Simulation summary

crystal	symmetry	method	ΔEf [eV per atom]
Mg2AlSi	Amm2	DFT (LDA)	-0.02